First-principles data

Calculations on helium hopping between interstitial positions in ZrSi$_2$ (Cmcm, no. 63) with r2SCAN (remark: not checked against measurements; reaching this path from the most stable site may cost more) yield a diffusion barrier in the (010) plane without zero-point correction of 1.47 eV and a zero-point-corrected activation energy for migration in the (010) plane of 1.41 eV.